{"formula": "In4Sb3P", "sg": "P-43m, no. 215", "xc": "optB88-vdW", "G_VRH [GPa]": 19.93, "isotropic Young's modulus in the Voigt–Reuss–Hill (VRH) scheme [GPa]": 51.56, "elastic tensor component C11 [GPa]": 60.28, "elastic tensor component C12 [GPa]": 32.32, "elastic tensor component C44 [GPa]": 25.27, "Hill-averaged Poisson ratio": 0.294}
{"formula": "MgHgTe2", "sg": "P3m1, no. 156", "xc": "GGA-PBE", "G_VRH [GPa]": 12.15, "isotropic Young's modulus in the Voigt–Reuss–Hill (VRH) scheme [GPa]": 32.57, "elastic tensor component C11 [GPa]": 52.36, "elastic tensor component C12 [GPa]": 28.28, "elastic tensor component C13 [GPa]": 21.48}